First-principles data

At the PET-OMat-S (machine-learned potential) level, ordered Hf0.5Ti0.5Sn2 [I422] shows a frequency of the highest optical mode at Γ in the computed cell of 234.7 1/cm.